{"compound": "Ba4CaCl10", "space_group": "R-3m", "method": "r²SCAN+rVV10", "energy offset between the first and second valence bands [eV]": 0.10}
{"compound": "Sr3AsBrCl2", "space_group": "P4/mmm", "method": "r²SCAN+rVV10", "energy offset between the first and second valence bands [eV]": 0.00}
{"compound": "InHfSbO6", "space_group": "P-31c, no. 163", "method": "r²SCAN", "energy offset between the first and second valence bands [eV]": 0.00}
{"compound": "CsNa2Bi", "space_group": "P-3m1, no. 164", "method": "r²SCAN+rVV10", "energy offset between the first and second valence bands [eV]": 0.00}
{"compound": "Ca2SmTaO6", "space_group": "Pc, no. 7", "method": "r²SCAN", "energy offset between the first and second valence bands [eV]": 0.00}
{"compound": "MgInGaSe4", "space_group": "I-4, no. 82", "method": "r²SCAN+rVV10", "energy offset between the first and second valence bands [eV]": 0.00}
{"compound": "LiSrSeCl", "space_group": "R-3m, no. 166", "method": "r²SCAN+rVV10", "energy offset between the first and second valence bands [eV]": 0.00}
{"compound": "Na6MgBr8", "space_group": "Fm-3m, no. 225", "method": "r²SCAN+rVV10", "energy offset between the first and second valence bands [eV]": 0.00}
{"compound": "LuZn3GaO6", "space_group": "R3m, no. 160", "method": "r²SCAN", "energy offset between the first and second valence bands [eV]": 0.00}
{"compound": "HgSc2S4", "space_group": "Fd-3m, no. 227", "method": "r²SCAN", "energy offset between the first and second valence bands [eV]": 0.00}
{"compound": "Rb3Ca2Br7", "space_group": "I4/mmm, no. 139", "method": "r²SCAN+rVV10", "energy offset between the first and second valence bands [eV]": 0.00}
{"compound": "K3La2YSe6", "space_group": "C2/m, no. 12", "method": "r²SCAN+rVV10", "energy offset between the first and second valence bands [eV]": 0.00}
{"compound": "Rb6Si2O7", "space_group": "P2_1/c, no. 14", "method": "r²SCAN", "energy offset between the first and second valence bands [eV]": 0.00}
{"compound": "SrCaS2", "space_group": "R-3m, no. 166", "method": "r²SCAN+rVV10", "energy offset between the first and second valence bands [eV]": 0.00}
{"compound": "Sr2AlSbO6", "space_group": "Fm-3m, no. 225", "method": "r²SCAN", "energy offset between the first and second valence bands [eV]": 0.00}
{"compound": "C14H15BrN2O2", "space_group": "C2, no. 5", "method": "r²SCAN+rVV10", "energy offset between the first and second valence bands [eV]": 0.08}
{"compound": "Na4HoSc3Se8", "space_group": "R-3m", "method": "r²SCAN", "energy offset between the first and second valence bands [eV]": 0.00}
{"compound": "Cs3BP2", "space_group": "C2/c, no. 15", "method": "r²SCAN+rVV10", "energy offset between the first and second valence bands [eV]": 0.00}
{"compound": "Hf3Ni4Bi2Sb2", "space_group": "I-42m", "method": "r²SCAN", "energy offset between the first and second valence bands [eV]": 0.32}
{"compound": "CdCl2-type CdBr2", "space_group": "R-3m", "method": "r²SCAN+rVV10", "energy offset between the first and second valence bands [eV]": 0.00}
{"compound": "BaAg2GeSe3S", "space_group": "P1, no. 1", "method": "r²SCAN+rVV10", "energy offset between the first and second valence bands [eV]": 1.59}
{"compound": "RbH2I", "space_group": "Pmmn, no. 59", "method": "r²SCAN+rVV10", "energy offset between the first and second valence bands [eV]": 0.00}
{"compound": "ZnPdTeO6", "space_group": "P-31c", "method": "r²SCAN", "energy offset between the first and second valence bands [eV]": 0.00}
{"compound": "HgCd3Te4", "space_group": "P-4m2", "method": "r²SCAN+rVV10", "energy offset between the first and second valence bands [eV]": 0.00}